DFT results

triclinic F2N8Y6Zr3 [P-1, no. 2]
functional: r²SCAN+rVV10
volume: 14.4 Å³/atom